DFT results

An O atom (bonded to 2 Ga and 1 Zn; 3.92 Å from the defect) at an O vacancy (charge 0; the missing O was bonded to 1 Ga and 3 Zn; nearest metals Zn at 1.7 Å, Zn at 1.8 Å, Ga at 1.8 Å, Zn at 2.6 Å and In at 3.4 Å) in amorphous form of InGaZnO4 was studied in LAK on r2SCAN geometries (remark: such values missed their lab check; a learned potential made the glass), where its ¹⁷O NMR quadrupolar coupling parameter C_Q equals 3.29 MHz. An O atom (bonded to 1 In, 1 Ga and 1 Zn at 1.85 to 2.19 Å) in amorphous mixed oxide of indium, gallium and zinc in the atomic proportions 2:1:2 (quenched, defect-free, sample ID 3) was studied in LAK on r2SCAN geometries (remark: such values missed their lab check; a learned potential made the glass), where its ¹⁷O NMR quadrupolar coupling parameter C_Q equals 3.95 MHz. An O atom (bonded to 2 In, 1 Ga and 1 Zn; 3.27 Å from the defect) at an O vacancy holding two H (charge +2; as one H on metal and a hydroxyl; the missing O was bonded to 1 In, 1 Ga and 1 Zn; nearest metals Ga at 1.8 Å, Zn at 2.1 Å, In at 2.1 Å, Ga at 3.0 Å and Zn at 3.6 Å) in amorphous In-Ga-Zn oxide (In:Ga:Zn = 2:1:1) was studied in r2SCAN (remark: such values missed their lab check; a learned potential made the glass; includes a lasting rearrangement of the glass), where its ¹⁷O NMR quadrupolar coupling parameter C_Q equals 2.93 MHz and its asymmetry ηQ of the quadrupole coupling tensor equals 0.73. Within r2SCAN with semicore states, an O atom (bonded to 2 Ga and 1 Zn at 1.91 to 1.95 Å) in amorphous mixed oxide of indium, gallium and zinc in the atomic proportions 1:1:2 (quenched, defect-free, sample ID 6) (remark: such values missed their lab check; a learned potential made the glass) is found to have a ¹⁷O NMR quadrupolar coupling parameter C_Q of 4.56 MHz. Within HSE06 on r2SCAN geometries, an O atom (bonded to 1 In and 2 Ga; 3.94 Å from the defect) at an O vacancy (charge +2; the missing O was bonded to 2 In and 2 Zn; nearest metals In at 2.0 Å, Zn at 2.4 Å, In at 2.7 Å, Zn at 2.8 Å and In at 3.4 Å) in amorphous mixed oxide of indium, gallium and zinc in the atomic proportions 4:1:1 (remark: such values missed their lab check; a learned potential made the glass; includes a lasting rearrangement of the glass) is found to have a ¹⁷O NMR quadrupolar coupling parameter C_Q of 5.18 MHz.